Simulation summary

Crystal	Symmetry	System	Functional	Result
ilmenite-type LiAsO<sub>3</sub>	-	element: Li	r2SCAN+rVV10, harmonic	lowest optical phonon at Γ (negative if imaginary) by r2SCAN 206 cm⁻¹; highest phonon at Γ without the LO shift by r2SCAN 746 cm⁻¹; lowest phonon among the waves that double the cell (negative if imaginary) by r2SCAN 53 cm⁻¹; most imaginary phonon (negative, or 0 if there is none) by r2SCAN 0 cm⁻¹; top of the phonon spectrum by r2SCAN 785 cm⁻¹; mean phonon frequency by r2SCAN 448 cm⁻¹
hexagonal Mg<sub>3</sub>BN<sub>3</sub>	-	-	r2SCAN, harmonic	lowest optical phonon at Γ (negative if imaginary) by r2SCAN 52 cm⁻¹; highest phonon at Γ without the LO shift by r2SCAN 1848 cm⁻¹; lowest phonon among the waves that double the cell (negative if imaginary) by r2SCAN 28 cm⁻¹; most imaginary phonon (negative, or 0 if there is none) by r2SCAN -67 cm⁻¹; top of the phonon spectrum by r2SCAN 1848 cm⁻¹
NiBe<sub>2</sub>	#70	-	r2SCAN, harmonic	lowest optical phonon at Γ (negative if imaginary) by r2SCAN 164 cm⁻¹; highest phonon at Γ without the LO shift by r2SCAN 624 cm⁻¹; lowest phonon among the waves that double the cell (negative if imaginary) by r2SCAN 67 cm⁻¹; most imaginary phonon (negative, or 0 if there is none) by r2SCAN 0 cm⁻¹; top of the phonon spectrum by r2SCAN 632 cm⁻¹; mean phonon frequency by r2SCAN 391 cm⁻¹
Ti<sub>3</sub>PdC<sub>2</sub>	#194	element: Pd, at: M	r2SCAN, harmonic	lowest optical phonon at Γ (negative if imaginary) by r2SCAN 43 cm⁻¹; highest phonon at Γ without the LO shift by r2SCAN 656 cm⁻¹; lowest phonon among the waves that double the cell (negative if imaginary) by r2SCAN 25 cm⁻¹; most imaginary phonon (negative, or 0 if there is none) by r2SCAN 0 cm⁻¹; top of the phonon spectrum by r2SCAN 700 cm⁻¹; mean phonon frequency by r2SCAN 356 cm⁻¹
Tb<sub>4</sub>PdGa<sub>12</sub>	#229	-	r2SCAN, harmonic	lowest optical phonon at Γ (negative if imaginary) by r2SCAN 64 cm⁻¹; highest phonon at Γ without the LO shift by r2SCAN 200 cm⁻¹; lowest phonon among the waves that double the cell (negative if imaginary) by r2SCAN 52 cm⁻¹; most imaginary phonon (negative, or 0 if there is none) by r2SCAN 0 cm⁻¹; top of the phonon spectrum by r2SCAN 201 cm⁻¹; mean phonon frequency by r2SCAN 133 cm⁻¹
CaNi6Si4	P-6m2	element: Ni	r2SCAN, harmonic	lowest optical phonon at Γ (negative if imaginary) by r2SCAN 115 cm⁻¹; highest phonon at Γ without the LO shift by r2SCAN 407 cm⁻¹; lowest phonon among the waves that double the cell (negative if imaginary) by r2SCAN 77 cm⁻¹; most imaginary phonon (negative, or 0 if there is none) by r2SCAN 0 cm⁻¹; top of the phonon spectrum by r2SCAN 422 cm⁻¹; mean phonon frequency by r2SCAN 245 cm⁻¹
SrGa2	P6/mmm	-	r2SCAN, harmonic	lowest optical phonon at Γ (negative if imaginary) by r2SCAN 86 cm⁻¹; highest phonon at Γ without the LO shift by r2SCAN 218 cm⁻¹; lowest phonon among the waves that double the cell (negative if imaginary) by r2SCAN 64 cm⁻¹; most imaginary phonon (negative, or 0 if there is none) by r2SCAN 0 cm⁻¹; top of the phonon spectrum by r2SCAN 227 cm⁻¹; mean phonon frequency by r2SCAN 125 cm⁻¹
Sb<sub>2</sub>Se<sub>2</sub>S	#166	element: Sb	r2SCAN+rVV10, harmonic	lowest optical phonon at Γ (negative if imaginary) by r2SCAN 48 cm⁻¹; highest phonon at Γ without the LO shift by r2SCAN 225 cm⁻¹; lowest phonon among the waves that double the cell (negative if imaginary) by r2SCAN 18 cm⁻¹; most imaginary phonon (negative, or 0 if there is none) by r2SCAN 0 cm⁻¹; top of the phonon spectrum by r2SCAN 252 cm⁻¹; mean phonon frequency by r2SCAN 117 cm⁻¹
Hg<sub>2</sub>BeTe<sub>3</sub>	#36	-	r2SCAN+rVV10, harmonic	lowest optical phonon at Γ (negative if imaginary) by r2SCAN 21 cm⁻¹; highest phonon at Γ without the LO shift by r2SCAN 444 cm⁻¹; lowest phonon among the waves that double the cell (negative if imaginary) by r2SCAN 18 cm⁻¹; most imaginary phonon (negative, or 0 if there is none) by r2SCAN 0 cm⁻¹; top of the phonon spectrum by r2SCAN 454 cm⁻¹; mean phonon frequency by r2SCAN 146 cm⁻¹
K2Ti2O5	C2/m	-	r2SCAN, harmonic	lowest optical phonon at Γ (negative if imaginary) by r2SCAN -6 cm⁻¹; highest phonon at Γ without the LO shift by r2SCAN 907 cm⁻¹; lowest phonon among the waves that double the cell (negative if imaginary) by r2SCAN -15 cm⁻¹; most imaginary phonon (negative, or 0 if there is none) by r2SCAN -30 cm⁻¹; top of the phonon spectrum by r2SCAN 936 cm⁻¹
Hg<sub>3</sub>ZnTe<sub>4</sub>	#121	-	r2SCAN+rVV10, harmonic	lowest optical phonon at Γ (negative if imaginary) by r2SCAN 17 cm⁻¹; highest phonon at Γ without the LO shift by r2SCAN 176 cm⁻¹; lowest phonon among the waves that double the cell (negative if imaginary) by r2SCAN 13 cm⁻¹; most imaginary phonon (negative, or 0 if there is none) by r2SCAN 0 cm⁻¹; top of the phonon spectrum by r2SCAN 181 cm⁻¹; mean phonon frequency by r2SCAN 95 cm⁻¹
Ti<sub>3</sub>SnN<sub>2</sub>	#194	-	r2SCAN, harmonic	lowest optical phonon at Γ (negative if imaginary) by r2SCAN 63 cm⁻¹; highest phonon at Γ without the LO shift by r2SCAN 517 cm⁻¹; lowest phonon among the waves that double the cell (negative if imaginary) by r2SCAN 36 cm⁻¹; most imaginary phonon (negative, or 0 if there is none) by r2SCAN 0 cm⁻¹; top of the phonon spectrum by r2SCAN 548 cm⁻¹; mean phonon frequency by r2SCAN 309 cm⁻¹